zirconium boride (Zr3B2) (P4/mbm)
functional: PET-OMat-S (machine-learned potential)
bulk modulus B0: 136 GPa